HSE06@PBE run on Bi4SeTe5, sheet, uniaxial strain of +2% parallel to the shortest primitive vector (remark: doubtful) finished: E_vac − E_VBM = 5.96 eV